antifluorite potassium telluride, -1% (001) biaxial strain
functional: r²SCAN
electron effective mass m*: 0.32 m_0

GaBP2 (space group R3m, No. 160)
functional: optB88-vdW
electron effective mass m*: 0.33 m_0

zinc-blende silicon carbide, pressure: 6 GPa
functional: GGA-PBE
electron effective mass m*: 0.29 m_0
observed: SiC (zincblende, F-43m) at ambient pressure: electron mass 0.31 m_e

cubic gallium phosphide, pressure: 0.5 GPa
functional: GGA-PBEsol
electron effective mass m*: 0.32 m_0
observed: GaP (F-43m) at ambient pressure: electron mass 0.34 m_e (minimum on [100] axis, liquid-helium temperature)